We ran DFT-r2SCAN on the orthorhombic Cu1 Nd2 Sn6(010) surface (Cmmm) and found that its surface energy is 0.8 J m-2.
When the (001) surface of Ti4CO5 (C2/m) is calculated with DFT-r2SCAN, the surface energy is 0.9 J m-2.
When the orthorhombic I3 La1(001) surface (Cmcm) is calculated with r2SCAN+rVV10, the surface energy is 0.2 J m-2.
When the orthorhombic Ni1 O3 Te1(001) surface (Pnma) is calculated with r2SCAN+U+rVV10, the surface energy is 0.7 J m-2.
We ran DFT-r2SCAN on the triclinic Lu12 Nb1 O48 Y11(10-1) surface (P1) (remark: may be polar) and found that its surface energy is 1.3 J m-2.
When the tetragonal B2 Ru5 Si1 Zr2(111) surface (P4/mbm) is calculated with DFT-r2SCAN, the surface energy is 2.9 J m-2.
We ran DFT-r2SCAN on the orthorhombic Cu4 Ge4 Nd3(114) surface (Immm) and found that its surface energy is 1.2 J m-2.
When the orthorhombic Cu1 Pd1 Sr1(103) surface (Imma) is calculated with DFT-r2SCAN, the surface energy is 0.8 J m-2.
When the rhombohedral Hf3 N4 Sr1(0001) surface (R-3m) (alternative termination) is calculated with DFT-r2SCAN, the surface energy is 1.8 J m-2.
When the tetragonal O1 Sc3 Zr1(001) surface (P4/mmm) is calculated with DFT-r2SCAN, the surface energy is 1.2 J m-2.
We ran DFT-r2SCAN on the beta-Ag2CO3(0001) surface and found that its surface energy is 0.3 J m-2.
We ran r2SCAN+rVV10 on the (001) surface of LaLuTe6 (Amm2) and found that its surface energy is 0.2 J m-2.
When the (111) surface of MgZr3N (Pm-3m) is calculated with DFT-r2SCAN, the surface energy is 1.9 J m-2.
We ran r2SCAN+rVV10 on the (210) surface of antiperovskite Sc3AlC (Pm-3m) and found that its surface energy is 2.1 J m-2.
When the tetragonal Ba11 O16 Sr4 Y1(001) surface (I4/mmm) is calculated with DFT-r2SCAN, the surface energy is 0.4 J m-2.
When the monoclinic Cd7 Cu16 Hg1 S32 Si8(100) surface (Cm) is calculated with DFT-r2SCAN, the surface energy is 0.2 J m-2.
When the monoclinic As8 O32 Pb1 Sr3 Zr4(110) surface (C2) is calculated with DFT-PBEsol (remark: perhaps lowered by a distortion), the surface energy is 0.7 J m-2.
When the hexagonal Ga1 N2 Zr4(10-15) surface (P63/mmc) is calculated with DFT-r2SCAN, the surface energy is 1.8 J m-2.
We ran DFT-r2SCAN on the cubic Al1 Co3(110) surface (Fm-3m) and found that its surface energy is 2.2 J m-2.
We ran r2SCAN+rVV10 on the (010) surface of ZrSnO4 (Cmmm) and found that its surface energy is 1.5 J m-2.
When the (001) surface of Ca13Al14 (C2/m) is calculated with DFT-r2SCAN, the surface energy is 0.8 J m-2.
When the monoclinic Cd1 Cu1 Ga1 S3(11-2) surface (Cm) is calculated with DFT-r2SCAN, the surface energy is 0.5 J m-2.
When the orthorhombic Ag1 As1 Pt1 S2(010) surface (Cmc21) is calculated with DFT-r2SCAN, the surface energy is 0.6 J m-2.
We ran DFT-PBEsol on the cubic Bi3 Sr4(310) surface (I-43d) and found that its surface energy is 0.6 J m-2.
When the (20-23) surface of MgAu2Ga (P63/mmc) is calculated with DFT-r2SCAN, the surface energy is 1.0 J m-2.
When the tetragonal Be15 In1 P32 Sn16(112) surface (P-4) is calculated with DFT-r2SCAN, the surface energy is 0.9 J m-2.
When the hexagonal As1 Nb1(21-31) surface (P-6m2) is calculated with DFT-r2SCAN, the surface energy is 1.8 J m-2.
When the orthorhombic As1 Te3 Y4(201) surface (Cmmm) is calculated with DFT-r2SCAN, the surface energy is 0.5 J m-2.
We ran r2SCAN+rVV10 on the (201) surface of InSb2Se (P4/mmm) and found that its surface energy is 0.4 J m-2.
We ran r2SCAN+rVV10 on the monoclinic Ba1 F7 V1 Zn1(10-2) surface (P21/c) and found that its surface energy is 0.6 J m-2.
When the trigonal Br3 In1 K1(11-20) surface (P-3) is calculated with r2SCAN+rVV10, the surface energy is 0.2 J m-2.
We ran r2SCAN+rVV10 on the (100) surface of Tl2SnTe3 (Pnma) and found that its surface energy is 0.3 J m-2.